Computed values

Compound; Space group; Case; Functional; Remark; Density of states within about 0.4 eV of the Fermi energy [states/eV per atom]
Cs2Rb2Au7Sn2; R3m, rhombohedral; -; LAK; -; 0.250
RhPt2; P-3m1, trigonal; under +1.5% of biaxial strain in the (0001) plane ({111} on the underlying cubic axes); DFT (LDA); -; 1.562
Ge3C; R3m, rhombohedral; -; DFT-PBE; -; 0.134
ordered Hf0.5Ti0.5W2; F-43m, cubic; substitutional niobium impurity at the tungsten site, 25% Nb; DFT-PBE; -; 0.661
C16 Zr2Fe; -; neutral native iron interstitial, 24-atom cell; DFT-PBEsol; -; 1.040
Au; Fm-3m; -; WC; -; 0.323
Ni4AgCuSn2; R-3m, rhombohedral; -; PBE+D2; -; 0.578
IrCoCu2Al4; Cmm2, orthorhombic; neutral iridium-on-copper antisite defect, 32-atom cell; DFT (LDA); doubtful; 0.209
Nb4FeSi; P4/mcc; -; DFT-PBEsol; -; 1.044
TiMoSe4; P-6m2, hexagonal; -; rSCAN; -; 0.229
ordered Hf0.4Zr0.6N; Immm, orthorhombic; -; DFT-PBEsol; -; 0.300
TaWS2Se2; P3m1, trigonal; -; DFT-PBE; -; 0.351
Ta3Nb3As2P4; Cm; Hf substituting for Ta (site 2 of 3), 16.7% Hf; DFT-PBE; -; 0.289
ordered PtS0.5SeTe0.5; P3m1, trigonal; substitutional bromine impurity at the sulfur site, 1 in 4; r²SCAN+rVV10; -; 0.294
HfVN2; P3m1, trigonal; under +2.4% of biaxial strain in the (0001) plane; DFT-PBEsol; -; 0.561
WGeSi; Cm, monoclinic; substitutional bismuth impurity at the germanium site (next to 1 Ge, 4 Si and 5 W), 11.1% Bi; LAK; -; 0.169